Calculated properties

Compound	Case	Functional	Remark	Length of the breaking Ir-C bond in the transition state [Å]	TS imaginary mode frequency with a frozen slab (absolute value) [1/cm]	q_Bader(ads) at the TS [e]	ZPE difference between transition state and initial state [eV]
the reaction Ir(EtCp)(cod)* → Ir(cod)* + (EtCp)* on Ir(111) precovered with 1.2 (EtCp) per nm²	1.61 nm² cell, cod: 1,5-cyclooctadiene	rev-vdW-DF2	the barrier may be too high, as the path starts above the reactants' lowest state; the saddle is mainly another motion than the bond's breaking	2.20	34	0.20	-0.09